## MgSiPAs (Cc, monoclinic)
r2SCAN meta-GGA results
m_h* (harmonic average over directions): 0.318 m₀

## Zn2LiNaK2O4 (Cm, monoclinic)
r2SCAN+rVV10 results
remark: doubtful
m_h* (harmonic average over directions): 1.337 m₀

## In2SiGeO7 (P21, monoclinic)
AM05 results
remark: doubtful
m_h* (harmonic average over directions): 2.033 m₀

## CaSiAs2 (I-42d, tetragonal)
AM05 results
m_h* (harmonic average over directions): 0.285 m₀

## Sr4HfPbO8 (strontium hafnium lead oxide) (P2/m, monoclinic)
DFT (PBEsol) results
m_h* (harmonic average over directions): 2.314 m₀
G_VRH: 54.04 GPa
VRH-averaged elastic modulus E: 139.5 GPa
highest Gamma-point phonon wavenumber of the calculated cell: 617.2 cm⁻¹
mixing enthalpy with respect to Pbam Sr2HfO4 and Pbam Sr2PbO4: 5.640 meV atom⁻¹
Poisson's ratio (Hill): 0.290

## In2Ga2Al3As7 (indium gallium aluminum arsenide) (R3m, rhombohedral)
DFT (PBEsol) results
remark: doubtful: the gap is so narrow that the bands may be inverted
m_h* (harmonic average over directions): 0.105 m₀

## ordered Mg0.75Zn0.25Se (I-42m, tetragonal)
r2SCAN meta-GGA results
m_h* (harmonic average over directions): 0.495 m₀

## Cs2CaMg2S4 (cesium calcium magnesium sulfide) (C2/m, monoclinic)
r2SCAN meta-GGA results
remark: doubtful
m_h* (harmonic average over directions): 2.175 m₀

## KInCl3 (R3)
WC results
m_h* (harmonic average over directions): 1.305 m₀

## BiAsTe3 (Cm, monoclinic)
rVV10 results
remark: doubtful
m_h* (harmonic average over directions): 0.354 m₀

## CdAt2 (P42/nmc, tetragonal)
DFT-LDA results
m_h* (harmonic average over directions): 0.321 m₀
G_VRH: 6.37 GPa
VRH-averaged elastic modulus E: 16.99 GPa
single-crystal elastic constant C11: 34.05 GPa
single-crystal elastic constant C12: 7.18 GPa

## BiSb3O2Se4 (Cm)
r2SCAN+D3(BJ)-ATM results
m_h* (harmonic average over directions): 0.516 m₀

## Sr2LiAsO (P4/mmm, tetragonal)
rMS-RPBEl results
remark: doubtful: the gap is so narrow that the bands may be inverted
m_h* (harmonic average over directions): 0.199 m₀

## RbAgCdTe2 (rubidium silver cadmium telluride) (I-4m2, tetragonal)
mBEEF results
remark: doubtful
m_h* (harmonic average over directions): 0.972 m₀

## ZnBeGe2As4 (I-4, tetragonal)
GLLB-SC results
m_h* (harmonic average over directions): 0.154 m₀

## Ag2InAlTe2Se2 (P1)
r2SCAN meta-GGA results
m_h* (harmonic average over directions): 0.284 m₀